Relaxed structures from a DFT study of an adatom of Pt on free-standing monolayer GaS

They can include metastable forms and reference structures, such as a clean host or a free molecule. Learned potentials proposed many of the starting structures, and made any amorphous part.

A slab (Ga72PtS72, charge +1, net moment 1 μB), relaxed in r2SCAN+rVV10:
145
Lattice="21.4627 0 0 -10.7314 18.5873 0 0 0 21" pbc="T T F"
S 7.147 2.06 7.773
S 10.725 2.058 7.759
S 14.294 2.056 7.757
S 17.874 2.051 7.765
S -1.781 5.172 7.777
S 5.37 5.16 7.771
S 8.945 5.159 7.764
S 12.521 5.16 7.76
S 16.1 5.165 7.771
S 0.003 8.244 7.791
S -3.574 8.256 7.778
S 3.575 8.251 7.772
S 7.157 8.257 7.764
S 10.735 8.258 7.759
S 14.311 8.257 7.766
S -1.791 11.348 7.775
S 1.783 11.343 7.774
S -5.365 11.352 7.771
S 5.362 11.351 7.758
S 8.946 11.353 7.758
S 12.524 11.354 7.766
S -0.009 14.446 7.769
S 3.565 14.442 7.761
S 7.144 14.443 7.757
S 10.741 14.449 7.77
S -7.151 14.451 7.778
S -3.582 14.452 7.775
S -8.925 17.544 7.772
S -1.802 17.549 7.774
S 1.773 17.544 7.761
S 5.345 17.54 7.755
S 8.927 17.546 7.758
S -5.375 17.557 7.792
S 0.01 2.062 7.855
S 3.544 2.081 7.89
S 1.792 5.12 7.889
Ga 8.942 3.096 8.839
Ga 12.503 3.098 8.832
Ga 16.075 3.095 8.805
Ga 19.648 3.11 8.804
Ga 7.162 6.195 8.843
Ga 10.731 6.195 8.836
Ga 14.298 6.198 8.839
Ga 5.37 9.288 8.838
Ga 8.947 9.286 8.835
Ga 12.519 9.287 8.839
Ga 16.095 9.291 8.847
Ga -3.578 12.385 8.849
Ga -0.003 12.383 8.848
Ga 3.573 12.376 8.839
Ga 7.152 12.37 8.832
Ga 10.733 12.372 8.838
Ga 14.311 12.38 8.846
Ga -1.793 15.483 8.848
Ga 1.777 15.478 8.839
Ga 5.348 15.469 8.83
Ga 8.936 15.467 8.799
Ga 10.735 18.544 8.799
Ga -0.013 18.583 8.839
Ga 3.552 18.576 8.831
Ga 7.125 18.565 8.815
Ga 7.153 0.002 8.859
Ga 5.393 3.115 8.872
Ga -3.58 6.201 8.851
Ga -0.002 6.201 8.888
Ga 3.611 6.205 8.871
Ga -1.787 9.291 8.856
Ga 1.794 9.284 8.858
Ga -8.932 15.474 8.851
Ga -5.362 15.483 8.856
Ga -7.148 18.574 8.887
Ga 1.767 3.081 9.009
Ga 16.001 3.135 11.242
Ga 19.515 3.205 11.23
Ga 8.94 15.384 11.235
Ga 10.751 18.375 11.225
Ga 7.039 18.518 11.245
Ga 7.16 0.001 11.298
Ga 5.443 3.123 11.301
Ga 8.962 3.099 11.278
Ga 12.498 3.101 11.271
Ga -3.587 6.217 11.292
Ga 0.011 6.213 11.321
Ga 3.646 6.247 11.3
Ga 7.176 6.203 11.283
Ga 10.735 6.198 11.274
Ga 14.293 6.204 11.278
Ga -1.787 9.297 11.294
Ga 1.797 9.291 11.298
Ga 5.383 9.306 11.278
Ga 8.951 9.288 11.274
Ga 12.519 9.287 11.278
Ga 16.093 9.294 11.284
Ga -3.577 12.386 11.287
Ga -0.003 12.386 11.286
Ga 3.572 12.376 11.277
Ga 7.154 12.368 11.27
Ga 10.736 12.365 11.277
Ga 14.313 12.376 11.284
Ga -8.92 15.459 11.293
Ga -5.356 15.48 11.294
Ga -1.79 15.482 11.286
Ga 1.777 15.477 11.278
Ga 5.338 15.455 11.268
Ga -7.133 18.579 11.321
Ga -0.015 18.582 11.277
Ga 3.533 18.574 11.268
Ga 1.852 3.134 11.47
S 7.148 14.444 12.346
S 17.785 1.992 12.401
S 3.694 2.06 12.391
S 7.2 2.063 12.379
S 10.739 2.059 12.358
S 14.289 2.056 12.351
S -1.802 5.169 12.4
S 5.403 5.18 12.387
S 8.96 5.163 12.354
S 12.52 5.159 12.353
S 16.091 5.157 12.357
S 1.852 5.266 12.393
S -3.582 8.264 12.37
S -0.002 8.271 12.384
S 3.605 8.298 12.379
S 7.167 8.268 12.353
S 10.736 8.259 12.354
S 14.307 8.257 12.36
S -5.365 11.352 12.364
S -1.791 11.357 12.366
S 1.787 11.356 12.362
S 5.371 11.366 12.357
S 8.945 11.354 12.353
S 12.521 11.351 12.359
S -7.147 14.439 12.37
S -3.574 14.447 12.367
S -0.003 14.449 12.36
S 3.565 14.438 12.354
S 10.729 14.446 12.355
S -8.94 17.528 12.402
S -5.356 17.54 12.383
S -1.79 17.546 12.363
S 1.767 17.545 12.354
S 5.299 17.514 12.36
S 8.826 17.499 12.412
Pt 20.227 1.336 12.645
S 0.542 2.388 13.245

A slab (Ga72PtS72, charge +1, net moment 1 μB), relaxed in r2SCAN+rVV10:
145
Lattice="21.4627 0 0 -10.7314 18.5873 0 0 0 21" pbc="T T F"
S 7.155 2.069 7.914
S 10.735 2.068 7.915
S 14.315 2.072 7.945
S 5.366 5.161 7.925
S 8.941 5.166 7.912
S 12.517 5.165 7.919
S 16.094 5.154 7.945
S -3.569 8.25 7.924
S 0.005 8.242 7.947
S 3.577 8.258 7.925
S 7.153 8.262 7.924
S 10.728 8.261 7.912
S 14.308 8.256 7.915
S -5.352 11.346 7.9
S -1.774 11.345 7.922
S 1.8 11.353 7.933
S 5.368 11.361 7.925
S 8.945 11.36 7.925
S 12.517 11.356 7.914
S -7.13 14.434 7.901
S -3.556 14.445 7.906
S 0.02 14.451 7.922
S 3.596 14.462 7.947
S -8.877 17.517 7.867
S -5.334 17.545 7.901
S -1.771 17.55 7.901
S 1.802 17.554 7.925
S -0.01 2.075 8.03
S 3.573 2.071 7.966
S -1.792 5.135 8.02
S 1.784 5.146 8.011
S 7.167 14.47 8.012
S 10.724 14.458 7.965
S 5.388 17.572 8.019
S 8.929 17.558 8.03
S 17.895 2.06 8.068
Ga -10.655 18.543 8.89
Ga 7.186 0.001 8.978
Ga 10.737 0.002 8.987
Ga 14.283 0.019 9.029
Ga 5.391 3.108 9.011
Ga 8.949 3.104 8.987
Ga 12.512 3.107 9.001
Ga 3.604 6.21 9.017
Ga 7.161 6.197 8.996
Ga 10.728 6.198 8.99
Ga 14.297 6.199 9.001
Ga 17.857 6.208 9.029
Ga -1.787 9.287 9.009
Ga 1.795 9.29 9.011
Ga 5.367 9.293 8.999
Ga 8.945 9.288 8.996
Ga 12.518 9.285 8.987
Ga 16.098 9.287 8.986
Ga -7.139 12.363 8.978
Ga -3.566 12.378 8.984
Ga 0.009 12.387 8.999
Ga 3.584 12.388 9.011
Ga 7.156 12.361 9.017
Ga 10.735 12.365 9.011
Ga -8.903 15.455 8.974
Ga -5.338 15.474 8.975
Ga -1.772 15.487 8.984
Ga 1.795 15.492 9.009
Ga -7.104 18.57 8.975
Ga 17.875 0.005 9.137
Ga 1.807 3.089 9.066
Ga 16.062 3.118 9.063
Ga 19.665 3.104 9.138
Ga -0.007 6.206 9.06
Ga 5.353 15.491 9.06
Ga 8.96 15.478 9.066
Ga -10.349 18.366 11.295
Ga 7.203 0.002 11.414
Ga 10.718 0.004 11.425
Ga 5.402 3.108 11.449
Ga 8.947 3.107 11.425
Ga 12.492 3.114 11.44
Ga 3.617 6.232 11.448
Ga 7.163 6.197 11.436
Ga 10.722 6.201 11.428
Ga 14.281 6.212 11.44
Ga -1.793 9.301 11.448
Ga 5.367 9.293 11.439
Ga 8.946 9.286 11.435
Ga 12.514 9.286 11.425
Ga 16.087 9.304 11.425
Ga -7.132 12.349 11.414
Ga 7.142 12.339 11.448
Ga -3.567 12.38 11.422
Ga 0.004 12.389 11.436
Ga 10.74 12.355 11.449
Ga -8.86 15.394 11.414
Ga -5.325 15.466 11.413
Ga -1.774 15.486 11.422
Ga 1.78 15.49 11.448
Ga -7.031 18.564 11.414
Ga 14.223 0.021 11.461
Ga 1.869 3.127 11.522
Ga 16.025 3.139 11.5
Ga -0.015 6.229 11.492
Ga 17.824 6.259 11.461
Ga 1.794 9.299 11.45
Ga 3.576 12.384 11.45
Ga 8.958 15.405 11.522
Ga 5.329 15.486 11.492
Ga 17.76 0.003 11.583
Ga 19.608 3.205 11.585
S 3.629 2.027 12.536
S 7.174 2.058 12.509
S 10.715 2.066 12.507
S 1.827 5.214 12.53
S 5.38 5.165 12.528
S 8.943 5.164 12.509
S 12.499 5.175 12.515
S -3.6 8.308 12.531
S 0.003 8.29 12.543
S 3.587 8.277 12.533
S 7.156 8.26 12.51
S 10.73 8.26 12.509
S 14.3 8.275 12.506
S 5.357 11.343 12.533
S 8.948 11.346 12.528
S 12.536 11.346 12.508
S -5.354 11.354 12.506
S -1.785 11.364 12.512
S 1.787 11.36 12.521
S -7.096 14.402 12.5
S -3.555 14.444 12.497
S 3.554 14.44 12.543
S 7.13 14.397 12.529
S 10.791 14.431 12.536
S -0.003 14.451 12.512
S -5.289 17.532 12.5
S -1.779 17.547 12.507
S 1.736 17.551 12.531
S 14.251 2.079 12.552
S 17.808 2.11 12.601
S 16.057 5.206 12.552
S -1.86 5.289 12.575
S -8.724 17.429 12.553
S 5.221 17.554 12.575
S 0.015 2.507 12.817
S 8.567 17.32 12.817
Pt 20.594 0.501 13.133

A slab (Ga72PtS72, charge +1, net moment 1 μB), relaxed in HSE06:
145
Lattice="21.5908 0 0 -10.7954 18.6982 0 0 0 21" pbc="T T F"
S -5.388 11.417 7.846
S -7.178 14.524 7.848
S -8.942 17.628 7.833
S -5.372 17.652 7.848
S -1.785 17.655 7.846
S 3.594 2.084 7.897
S 7.196 2.082 7.859
S 10.796 2.081 7.858
S 14.396 2.085 7.884
S -1.805 5.171 7.947
S 1.793 5.177 7.941
S 5.396 5.193 7.871
S 8.992 5.198 7.857
S 12.589 5.197 7.862
S 16.188 5.188 7.883
S -3.594 8.303 7.866
S 0.003 8.294 7.888
S 3.597 8.307 7.872
S 7.194 8.312 7.869
S 10.789 8.311 7.857
S 14.391 8.308 7.858
S -1.788 11.415 7.866
S 1.808 11.422 7.876
S 5.399 11.429 7.872
S 8.996 11.428 7.872
S 12.59 11.425 7.859
S -3.582 14.533 7.852
S 0.016 14.539 7.866
S 3.614 14.549 7.889
S 10.787 14.543 7.897
S 7.208 14.556 7.94
S 1.808 17.659 7.867
S 5.414 17.675 7.946
S -0.011 2.09 7.966
S 17.999 2.074 7.997
S 8.98 17.663 7.968
Ga -10.736 18.666 8.828
Ga 7.225 0.002 8.915
Ga 10.798 0.004 8.922
Ga 5.418 3.126 8.944
Ga 9 3.124 8.923
Ga 12.583 3.126 8.934
Ga 7.201 6.235 8.933
Ga 10.789 6.236 8.926
Ga 14.38 6.237 8.934
Ga -1.8 9.344 8.941
Ga 1.803 9.347 8.945
Ga 5.398 9.349 8.937
Ga 8.996 9.344 8.933
Ga 12.59 9.342 8.923
Ga 16.191 9.345 8.921
Ga 10.797 12.443 8.944
Ga 14.406 12.44 8.915
Ga -3.59 12.454 8.92
Ga 0.006 12.462 8.934
Ga 3.602 12.463 8.946
Ga -8.967 15.543 8.913
Ga -5.375 15.569 8.913
Ga -1.785 15.58 8.92
Ga 1.803 15.585 8.942
Ga -7.148 18.692 8.913
Ga 14.368 0.017 8.958
Ga 1.819 3.11 8.993
Ga 16.156 3.138 8.987
Ga -0.008 6.242 8.985
Ga 3.618 6.244 8.951
Ga 17.965 6.246 8.957
Ga 7.196 12.443 8.951
Ga 5.386 15.584 8.985
Ga 9.011 15.566 8.993
Ga 17.973 0.006 9.056
Ga 19.777 3.13 9.057
Ga -10.439 18.493 11.269
Ga 7.242 0.002 11.375
Ga 10.781 0.005 11.384
Ga 14.312 0.019 11.415
Ga 5.431 3.127 11.408
Ga 8.999 3.126 11.386
Ga 12.566 3.133 11.397
Ga 16.12 3.159 11.447
Ga 7.204 6.236 11.396
Ga 10.785 6.239 11.388
Ga 14.365 6.249 11.397
Ga -0.014 6.265 11.442
Ga 3.631 6.264 11.408
Ga 17.934 6.294 11.414
Ga 5.398 9.348 11.4
Ga 8.997 9.342 11.396
Ga 12.588 9.341 11.385
Ga -1.805 9.357 11.405
Ga 1.802 9.355 11.408
Ga 16.182 9.358 11.384
Ga 7.185 12.422 11.409
Ga 10.803 12.431 11.408
Ga 14.415 12.425 11.376
Ga -3.59 12.455 11.382
Ga 0.002 12.464 11.395
Ga 3.595 12.459 11.408
Ga -8.921 15.482 11.375
Ga -5.361 15.56 11.375
Ga -1.786 15.579 11.383
Ga 1.79 15.582 11.405
Ga 5.363 15.578 11.442
Ga -7.073 18.682 11.375
Ga 17.857 0.009 11.524
Ga 1.888 3.147 11.466
Ga 19.717 3.228 11.526
Ga 9.014 15.486 11.465
S -3.579 14.532 12.449
S 3.647 2.044 12.493
S 7.214 2.071 12.459
S 10.78 2.079 12.457
S 14.34 2.091 12.496
S 17.917 2.121 12.538
S 1.828 5.235 12.482
S 5.409 5.196 12.477
S 8.995 5.196 12.461
S 12.574 5.206 12.464
S 16.154 5.234 12.496
S -1.866 5.313 12.522
S 0.001 8.335 12.49
S 3.604 8.324 12.482
S 7.197 8.31 12.463
S 10.793 8.31 12.461
S 14.385 8.323 12.457
S -3.621 8.353 12.479
S -5.388 11.422 12.458
S -1.797 11.431 12.463
S 1.797 11.428 12.471
S 5.389 11.414 12.482
S 8.999 11.416 12.477
S 12.609 11.414 12.459
S -7.144 14.491 12.454
S -0.003 14.538 12.463
S 3.577 14.53 12.49
S 7.176 14.497 12.484
S 10.849 14.516 12.493
S -8.789 17.539 12.494
S -5.326 17.638 12.454
S -1.79 17.653 12.458
S 1.75 17.657 12.479
S 5.261 17.657 12.523
S 8.636 17.447 12.747
S 0.003 2.495 12.752
Pt 20.721 0.501 13.167

A slab (Ga72PtS72, charge -1, net moment 1 μB), relaxed in r2SCAN+rVV10:
145
Lattice="21.4627 0 0 -10.7314 18.5873 0 0 0 21" pbc="T T F"
S 8.866 17.497 7.84
S 10.728 2.064 7.932
S 14.315 2.063 7.921
S 8.945 5.163 7.936
S 12.525 5.164 7.919
S 16.105 5.158 7.925
S 3.569 8.245 7.948
S -3.571 8.261 7.931
S 7.154 8.259 7.932
S 10.735 8.264 7.923
S 14.313 8.265 7.928
S 1.775 11.346 7.942
S 5.353 11.346 7.928
S -5.367 11.368 7.937
S -1.799 11.358 7.95
S 8.947 11.366 7.939
S 12.516 11.37 7.939
S 3.556 14.444 7.929
S 7.135 14.435 7.933
S -0.022 14.455 7.944
S 1.768 17.549 7.92
S 5.335 17.54 7.926
S 0.023 2.103 7.966
S 7.142 2.071 7.97
S 17.911 2.064 7.976
S -1.776 5.145 8.008
S 5.366 5.151 7.969
S 0.001 8.242 7.961
S -7.164 14.48 8.017
S -3.6 14.472 7.971
S 10.745 14.481 8.027
S -8.929 17.57 8.006
S -1.814 17.556 7.951
S 3.561 2.047 8.149
S 1.796 5.12 8.061
S -5.417 17.585 8.094
Ga 10.631 18.573 8.921
Ga 8.944 3.099 9.019
Ga 12.525 3.097 8.993
Ga 16.102 3.095 9.011
Ga 7.158 6.197 9.017
Ga 10.738 6.199 8.997
Ga 14.317 6.195 8.995
Ga 17.881 6.2 9.018
Ga -5.359 9.3 9.003
Ga -1.789 9.288 9.021
Ga 1.785 9.283 9.028
Ga 5.36 9.285 9.008
Ga 8.946 9.297 9
Ga 12.523 9.303 9.002
Ga -7.157 12.394 9.032
Ga -3.588 12.4 9.028
Ga -0.01 12.389 9.017
Ga 3.567 12.381 9.006
Ga 7.142 12.378 9.008
Ga 10.734 12.393 9.041
Ga -1.806 15.494 9.034
Ga 1.772 15.486 9.003
Ga 5.351 15.473 9.004
Ga 8.915 15.493 9.04
Ga -0.014 18.584 9.006
Ga 3.556 18.583 8.995
Ga 7.145 18.556 8.994
Ga 7.156 0.018 9.071
Ga -1.759 3.07 9.092
Ga 5.388 3.11 9.103
Ga 0.007 6.193 9.083
Ga 3.596 6.195 9.062
Ga -8.95 15.538 9.144
Ga -5.375 15.491 9.106
Ga 1.757 3.071 9.209
Ga -7.217 18.567 9.247
Ga 10.593 17.939 11.23
Ga 12.535 3.099 11.43
Ga 16.104 3.092 11.446
Ga -3.588 6.215 11.447
Ga 10.747 6.202 11.432
Ga 14.318 6.192 11.432
Ga -5.358 9.298 11.44
Ga 5.367 9.296 11.444
Ga 8.95 9.296 11.436
Ga 12.525 9.297 11.439
Ga 3.566 12.383 11.443
Ga 7.132 12.362 11.444
Ga 1.773 15.486 11.44
Ga 5.338 15.469 11.443
Ga 0.009 18.584 11.443
Ga 3.555 18.582 11.429
Ga 7.123 18.553 11.432
Ga 7.202 0.015 11.498
Ga -1.751 3.068 11.535
Ga 5.445 3.146 11.533
Ga 8.973 3.106 11.456
Ga 0.015 6.203 11.515
Ga 3.613 6.231 11.491
Ga 7.178 6.216 11.455
Ga -1.789 9.294 11.46
Ga 1.789 9.294 11.467
Ga -7.146 12.38 11.462
Ga -3.583 12.397 11.467
Ga -0.006 12.391 11.452
Ga 10.73 12.379 11.474
Ga 8.874 15.432 11.484
Ga -5.379 15.494 11.539
Ga -1.796 15.491 11.473
Ga 12.43 15.595 11.589
Ga 1.758 3.07 11.662
Ga -7.23 18.581 11.712
S 17.862 2.033 12.519
S 10.763 2.067 12.514
S 14.307 2.06 12.508
S -1.828 5.204 12.529
S 8.972 5.178 12.519
S 12.53 5.164 12.505
S 16.093 5.16 12.518
S -3.585 8.272 12.529
S 3.594 8.301 12.547
S 7.167 8.28 12.518
S 10.739 8.26 12.509
S 14.313 8.255 12.504
S -5.357 11.338 12.534
S 5.347 11.347 12.522
S 8.926 11.341 12.524
S 12.522 11.339 12.535
S -1.789 11.359 12.529
S 1.782 11.364 12.526
S -7.15 14.389 12.547
S 3.549 14.445 12.514
S 7.075 14.39 12.542
S 0 14.452 12.527
S 1.785 17.549 12.517
S 5.312 17.538 12.503
S 7.231 2.084 12.58
S 5.418 5.225 12.576
S 1.847 5.256 12.58
S -0.003 8.288 12.554
S -3.559 14.444 12.564
S 10.665 14.409 12.572
S 8.768 17.456 12.594
S -5.258 17.571 12.583
S -1.74 17.553 12.551
S 3.702 2.162 12.655
Pt 1.114 0.561 12.819
S -0.061 2.504 12.98
S -8.485 17.209 13.16

A slab (Ga72PtS72, charge -1, net moment 1 μB), relaxed in HSE06:
145
Lattice="21.5908 0 0 -10.7954 18.6982 0 0 0 21" pbc="T T F"
S 8.918 17.603 7.844
S 10.793 2.079 7.937
S 14.401 2.079 7.928
S 9 5.196 7.941
S 12.601 5.197 7.927
S 16.202 5.191 7.935
S -3.593 8.311 7.939
S 3.592 8.298 7.948
S 7.199 8.309 7.937
S 10.802 8.315 7.931
S 14.399 8.315 7.937
S -5.4 11.437 7.945
S 1.787 11.416 7.944
S 5.387 11.415 7.929
S 9.003 11.434 7.944
S 12.593 11.439 7.949
S -0.022 14.542 7.946
S 3.578 14.532 7.931
S 7.18 14.522 7.936
S 5.367 17.647 7.927
S 1.779 17.655 7.922
S 0.022 2.116 7.969
S 7.186 2.084 7.972
S 18.019 2.079 7.983
S -1.786 5.176 8.015
S 5.399 5.182 7.97
S 0.001 8.294 7.963
S -1.809 11.427 7.953
S -7.209 14.57 8.024
S -3.621 14.559 7.974
S 10.811 14.567 8.029
S -8.986 17.676 8.01
S -1.823 17.662 7.952
S 3.581 2.058 8.148
S 1.807 5.156 8.056
S -5.449 17.69 8.096
Ga 10.694 18.684 8.921
Ga 8.997 3.119 9.014
Ga 12.601 3.117 8.992
Ga 16.2 3.115 9.011
Ga -3.601 6.237 9.019
Ga 7.202 6.234 9.012
Ga 10.804 6.237 8.996
Ga 14.404 6.233 8.996
Ga -1.799 9.345 9.018
Ga 1.797 9.34 9.02
Ga 5.394 9.343 9.001
Ga -5.391 9.357 9.003
Ga 9.001 9.353 8.999
Ga 12.599 9.36 9.003
Ga -7.199 12.473 9.032
Ga -3.608 12.475 9.024
Ga -0.009 12.464 9.011
Ga 3.59 12.456 8.999
Ga 7.187 12.454 9.002
Ga 10.799 12.469 9.04
Ga -1.816 15.587 9.027
Ga 1.784 15.58 8.997
Ga 5.385 15.567 8.996
Ga 8.973 15.587 9.035
Ga -0.013 18.696 9
Ga 3.579 18.695 8.989
Ga 7.187 18.669 8.99
Ga 7.201 0.017 9.063
Ga -1.767 3.088 9.092
Ga 5.419 3.128 9.095
Ga 0.008 6.232 9.076
Ga 3.617 6.234 9.051
Ga -9.008 15.635 9.143
Ga -5.408 15.584 9.101
Ga 1.769 3.095 9.196
Ga -7.261 18.678 9.237
Ga 10.647 18.062 11.257
Ga 3.574 18.693 11.447
Ga 7.25 0.014 11.513
Ga 9.022 3.125 11.476
Ga 12.61 3.119 11.452
Ga 16.203 3.111 11.47
Ga -3.603 6.249 11.473
Ga 0.018 6.245 11.533
Ga 10.811 6.24 11.456
Ga 14.406 6.23 11.458
Ga 3.637 6.274 11.505
Ga 7.219 6.25 11.474
Ga -5.388 9.354 11.464
Ga -1.798 9.352 11.48
Ga 1.801 9.351 11.484
Ga 5.401 9.355 11.461
Ga 9.003 9.352 11.459
Ga 12.601 9.355 11.464
Ga 7.174 12.437 11.462
Ga -7.185 12.459 11.487
Ga -3.601 12.471 11.487
Ga -0.005 12.466 11.47
Ga 3.589 12.458 11.461
Ga 10.795 12.455 11.498
Ga 8.929 15.525 11.5
Ga -1.803 15.585 11.49
Ga 1.786 15.58 11.458
Ga 5.371 15.562 11.459
Ga 0.01 18.696 11.461
Ga 7.156 18.663 11.452
Ga -1.755 3.082 11.562
Ga 5.466 3.158 11.55
Ga -5.403 15.584 11.558
Ga 12.516 15.681 11.61
Ga 1.768 3.114 11.673
Ga -7.259 18.676 11.726
S 17.972 2.043 12.534
S 10.824 2.08 12.525
S 14.394 2.072 12.521
S -1.83 5.233 12.544
S 9.024 5.209 12.532
S 12.606 5.195 12.52
S 16.192 5.192 12.534
S -3.602 8.322 12.543
S 7.209 8.327 12.529
S 10.803 8.311 12.524
S 14.401 8.306 12.521
S -5.386 11.408 12.548
S -1.797 11.429 12.541
S 1.794 11.433 12.535
S 5.38 11.415 12.533
S 8.979 11.41 12.537
S 12.6 11.41 12.55
S 0.002 14.539 12.536
S 3.571 14.532 12.524
S 5.337 17.642 12.514
S 1.794 17.654 12.528
S 7.268 2.096 12.588
S 3.701 2.16 12.646
S 1.862 5.3 12.591
S 5.446 5.251 12.583
S -0.001 8.341 12.565
S 3.617 8.353 12.556
S -7.183 14.48 12.567
S -3.574 14.53 12.575
S 7.118 14.476 12.551
S 10.732 14.5 12.585
S 8.803 17.553 12.603
S -5.279 17.673 12.595
S -1.748 17.658 12.561
Pt 1.058 0.527 12.919
S -0.034 2.52 12.985
S -8.524 17.328 13.156

A slab (Ga72PtS72, charge -2), relaxed in r2SCAN+rVV10:
145
Lattice="21.4627 0 0 -10.7314 18.5873 0 0 0 21" pbc="T T F"
S 8.872 17.503 7.842
S 0.018 2.134 7.881
S 7.142 2.067 7.935
S 10.727 2.065 7.893
S 14.31 2.065 7.881
S 17.906 2.062 7.943
S 5.368 5.148 7.938
S 8.946 5.168 7.906
S 12.522 5.172 7.885
S 16.1 5.165 7.886
S 0.007 8.237 7.932
S 3.574 8.239 7.925
S -3.569 8.264 7.897
S 7.157 8.262 7.912
S 10.738 8.278 7.903
S 14.311 8.276 7.902
S 1.783 11.338 7.919
S 5.36 11.345 7.913
S -5.364 11.368 7.93
S -1.792 11.351 7.924
S 8.949 11.374 7.933
S 12.527 11.389 7.942
S -0.014 14.446 7.909
S 3.562 14.439 7.904
S 7.143 14.442 7.926
S -7.123 14.463 7.943
S -1.812 17.55 7.91
S 1.766 17.545 7.883
S 5.33 17.537 7.894
S 1.802 5.11 8.045
S -1.779 5.153 7.968
S -3.591 14.466 7.954
S 10.739 14.489 7.995
S -8.957 17.581 8.02
S 3.56 2.037 8.128
S -5.419 17.57 8.08
Ga 7.152 0.007 9.037
Ga 21.342 0.058 8.963
Ga -1.748 3.069 9.044
Ga 8.94 3.098 8.981
Ga 12.523 3.101 8.954
Ga 16.101 3.098 8.97
Ga -3.582 6.203 8.982
Ga 3.598 6.186 9.041
Ga 7.156 6.196 8.99
Ga 10.738 6.21 8.968
Ga 14.316 6.205 8.962
Ga -5.354 9.302 8.983
Ga -1.785 9.282 8.994
Ga 1.789 9.274 9.003
Ga 5.362 9.283 8.989
Ga 8.948 9.307 8.985
Ga 12.527 9.321 8.988
Ga -7.142 12.423 9.047
Ga -3.581 12.397 9.016
Ga -0.005 12.383 8.99
Ga 3.572 12.378 8.985
Ga 7.147 12.391 9
Ga 10.739 12.425 9.032
Ga -1.799 15.489 9.004
Ga 1.775 15.482 8.97
Ga 5.357 15.474 8.983
Ga -0.018 18.58 8.966
Ga 3.555 18.581 8.957
Ga 7.145 18.552 8.972
Ga 5.383 3.102 9.072
Ga 0.007 6.184 9.053
Ga -8.89 15.49 9.136
Ga -5.38 15.474 9.111
Ga 8.939 15.504 9.054
Ga 1.738 3.044 9.181
Ga -7.233 18.548 9.234
Ga 10.594 17.918 11.234
Ga 8.973 3.105 11.418
Ga 12.532 3.105 11.39
Ga 16.096 3.099 11.402
Ga -3.586 6.21 11.41
Ga 7.176 6.215 11.427
Ga 10.748 6.214 11.403
Ga 14.317 6.205 11.399
Ga -5.348 9.301 11.417
Ga -1.781 9.28 11.434
Ga 1.79 9.277 11.443
Ga 5.363 9.287 11.426
Ga 8.951 9.308 11.421
Ga 12.532 9.325 11.423
Ga -0.002 12.381 11.427
Ga 3.567 12.377 11.422
Ga 7.13 12.372 11.437
Ga -1.788 15.481 11.44
Ga 1.772 15.481 11.406
Ga 5.327 15.47 11.422
Ga 0.006 18.581 11.402
Ga 3.545 18.582 11.391
Ga 7.102 18.555 11.409
Ga 7.211 0.001 11.461
Ga -1.745 3.044 11.492
Ga 5.45 3.137 11.501
Ga 0.02 6.173 11.485
Ga 3.608 6.203 11.469
Ga -3.576 12.392 11.456
Ga 10.741 12.419 11.468
Ga -7.126 12.47 11.488
Ga 8.855 15.447 11.503
Ga 12.044 15.911 11.469
Ga 1.735 2.967 11.644
Ga -5.419 15.447 11.555
Ga -7.204 18.554 11.7
S 17.843 2.045 12.475
S 7.243 2.079 12.542
S 10.765 2.067 12.473
S 14.3 2.064 12.467
S -1.835 5.189 12.486
S 1.844 5.203 12.533
S 8.976 5.179 12.484
S 12.529 5.167 12.469
S 16.087 5.164 12.48
S -3.576 8.258 12.501
S 0.003 8.264 12.525
S 3.591 8.279 12.524
S 7.169 8.276 12.497
S 10.743 8.268 12.486
S 14.316 8.26 12.479
S -5.34 11.321 12.51
S -1.773 11.342 12.504
S 1.784 11.349 12.501
S 5.342 11.336 12.504
S 8.927 11.347 12.505
S 12.531 11.358 12.513
S -3.524 14.438 12.536
S 0.011 14.444 12.497
S 3.537 14.44 12.49
S 7.034 14.39 12.545
S -1.726 17.548 12.517
S 1.778 17.548 12.479
S 5.283 17.541 12.478
S 3.73 2.15 12.63
S 5.425 5.217 12.55
S -7.1 14.392 12.622
S 10.629 14.414 12.595
S 8.728 17.488 12.584
S -5.225 17.558 12.554
Pt 1.126 0.594 12.835
S -0.109 2.499 12.99
S -8.436 17.237 13.158
